Calculated properties

Calculations on the reaction Ru(cymene)(chd)* → Ru(cyclo[CH2CHCHCHCHCH])(cymene)* + H* on Ru(0001) precovered with 7.5 O per nm² (1.59 nm² cell, chd: 1,3-cyclohexadiene, cymene: p-cymene) with harmonic transition-state theory on RPBE//rev-vdW-DF2 (remark: includes a transfer of charge that depends on the cell, and is probably overstated; may be too fast, as any rise to the separated fragments isn't counted) yield a log10 of the forward rate constant in s⁻¹ (200 °C) of 0.5, a log10 of the forward rate constant in s⁻¹ (300 °C) of 2.6 and a log10 of the forward rate constant in s⁻¹ (400 °C) of 4.1.

Calculations on the loss of one O atom from adsorbed MoO₂F₂ to the Mo(110) surface, leaving MoOF₂* and O*, at a C₂H₅ precoverage of 3.6 per nm² (A = 1.12 nm²) with harmonic transition-state theory on r2SCAN+rVV10//rev-vdW-DF2 (remark: the same calculation in rev-vdW-DF2 missed its lab check on clean surfaces' barriers; the layer rearranges into a higher form than its reference, and a lower one may exist; may be too fast, as any rise to the separated fragments isn't counted) yield a log10 of the forward rate constant in s⁻¹ (200 °C) of 10.2, a log10 of the forward rate constant in s⁻¹ (300 °C) of 10.7, a log10 of the forward rate constant in s⁻¹ (400 °C) of 11.0 and a log10 of the reaction probability per collision from the gas (300 °C, if the layer doesn't block it) of 0.0.

Calculations on the surface reaction CH₃C(CH₂)OH_ads → CH₃C(CH)OH_ads + H_ads on RuAl(110), Al/Ru termination with harmonic transition-state theory on RPBE//rev-vdW-DF2 yield a log10 of the forward rate constant in s⁻¹ (200 °C) of 12.0, a log10 of the forward rate constant in s⁻¹ (300 °C) of 12.2, a log10 of the forward rate constant in s⁻¹ (400 °C) of 12.4, a log10 of the backward rate constant in s⁻¹ (300 °C, per site at unit coverages) of 8.1 and a log10 of the reaction probability per collision from the gas (300 °C) of -3.7.

With harmonic transition-state theory on rev-vdW-DF2, we obtain for the reaction Rh(CH2CHCHCH2)(Cp)* → Rh(Cp)* + CH2CHCHCH2* on Rh(111) precovered with 1.9 (Cp) per nm² (A = 1.57 nm²) (remark: this method missed its lab check on clean surfaces' barriers; an adsorbate's ring lies on the surface, and has nearly left its metal; an adsorbed state may be short-lived; the barrier may be too high, as the path starts above the reactants' lowest state; DFT didn't follow the whole path; may be too fast, as any rise to the separated fragments isn't counted) a log10 of the forward rate constant in s⁻¹ (200 °C) of -0.2, a log10 of the forward rate constant in s⁻¹ (300 °C) of 2.0 and a log10 of the forward rate constant in s⁻¹ (400 °C) of 3.5.

With harmonic transition-state theory on optB88-vdW//rev-vdW-DF2, we obtain for the reaction CH2CHCHC* → CHCHCHC* + H* on Ir(100) (remark: the same calculation in rev-vdW-DF2 missed its lab check on barriers) a log10 of the forward rate constant in s⁻¹ (200 °C) of 10.5, a log10 of the forward rate constant in s⁻¹ (300 °C) of 10.9, a log10 of the forward rate constant in s⁻¹ (400 °C) of 11.2 and a log10 of the backward rate constant in s⁻¹ (300 °C, per site at unit coverages) of 7.2.

With harmonic transition-state theory on optB88-vdW//rev-vdW-DF2, we obtain for the elementary step *SiBr₄ → *SiBr₃ + *Br on tetragonal-phase MoSi₂(110) with mixed Mo/Si termination (remark: the same calculation in rev-vdW-DF2 missed its lab check on barriers; the barrier may be too low, as DFT didn't follow the whole path) a log10 of the forward rate constant in s⁻¹ (200 °C) of 8.9, a log10 of the forward rate constant in s⁻¹ (300 °C) of 9.5, a log10 of the forward rate constant in s⁻¹ (400 °C) of 9.9, a log10 of the backward rate constant in s⁻¹ (300 °C, per site at unit coverages) of 4.2 and a log10 of the reaction probability per collision from the gas (300 °C) of 0.0.

With harmonic transition-state theory on RPBE//rev-vdW-DF2, we obtain for the surface reaction HfF₄(ads) + H(ads) → HfF₃(ads) + HF(ads) on Hf/N-terminated HfN(100) (remark: a lower path, on which other bonds change too, may exist; freeing the products takes more than this barrier; a lower minimum lies just before the saddle; only an estimate, as no saddle converged; a reactant or product has no intact minimum) a log10 of the forward rate constant in s⁻¹ (200 °C, per site at unit coverages) of -14.5, a log10 of the forward rate constant in s⁻¹ (300 °C, per site at unit coverages) of -9.5 and a log10 of the forward rate constant in s⁻¹ (400 °C, per site at unit coverages) of -6.0.

With harmonic transition-state theory on r2SCAN+rVV10//rev-vdW-DF2, we obtain for the reaction SiH₂I* → SiHI* + H* on Si-terminated ZrSi₂(021) (axes c < a < b) (remark: the same calculation in rev-vdW-DF2 missed its lab check on barriers; a pose with a barely broken bond is lower) a log10 of the forward rate constant in s⁻¹ (200 °C) of 7.5, a log10 of the forward rate constant in s⁻¹ (300 °C) of 8.4 and a log10 of the forward rate constant in s⁻¹ (400 °C) of 9.1.

Calculations on the reaction (MeCp)* → cyclo[C(CH2)CHCHCHCH]* + H* on Al-terminated D023-ZrAl3(110) with harmonic transition-state theory on optB88-vdW//rev-vdW-DF2 (remark: the same calculation in rev-vdW-DF2 missed its lab check on barriers) yield a log10 of the forward rate constant in s⁻¹ (200 °C) of 0.2, a log10 of the forward rate constant in s⁻¹ (300 °C) of 2.3, a log10 of the forward rate constant in s⁻¹ (400 °C) of 3.7 and a log10 of the backward rate constant in s⁻¹ (300 °C, per site at unit coverages) of 4.4.

With harmonic transition-state theory on rev-vdW-DF2, we obtain for the reaction Cu(Me-amd)* → Cu(CH3NC(CH3)NCH2)* + H* on Al-terminated θ-CuAl2(001) precovered with 2.2 Me-amd per nm² (1.83 nm² cell, Me-amd: N,N'-dimethylacetamidinate) (remark: this method missed its lab check on clean surfaces' barriers; the surface itself rearranges; it may split as it lands; the layer has a lower arrangement that the search missed; the layer rearranges into a higher form than its reference, and a lower one may exist; may be too fast, as any rise to the separated fragments isn't counted) a log10 of the forward rate constant in s⁻¹ (200 °C) of -6.0, a log10 of the forward rate constant in s⁻¹ (300 °C) of -2.7 and a log10 of the forward rate constant in s⁻¹ (400 °C) of -0.3.

Calculations on the decomposition of surface-bound SiIOH to surface-bound OH and SiI on silicon-terminated Mo₅Si₃(110) with harmonic transition-state theory on rev-vdW-DF2 (remark: this method missed its lab check on barriers; the barrier may be too low, as DFT didn't follow the whole path) yield a log10 of the forward rate constant in s⁻¹ (200 °C) of 3.6, a log10 of the forward rate constant in s⁻¹ (300 °C) of 5.1, a log10 of the forward rate constant in s⁻¹ (400 °C) of 6.1 and a log10 of the backward rate constant in s⁻¹ (300 °C, per site at unit coverages) of 6.9.

Calculations on the reaction Al(C2H5)3* → Al(C2H5)2* + C2H5* on Al/Ni-terminated NiAl(110) precovered with 0.6 iPr-amd per nm² (1.64 nm² cell, iPr-amd: N,N'-diisopropylacetamidinate) with harmonic transition-state theory on RPBE//rev-vdW-DF2 (remark: may be too fast, as any rise to the separated fragments isn't counted; the reactant is unbound in this method, so this means little) yield a log10 of the forward rate constant in s⁻¹ (200 °C) of 9.2, a log10 of the forward rate constant in s⁻¹ (300 °C) of 9.8 and a log10 of the forward rate constant in s⁻¹ (400 °C) of 10.2.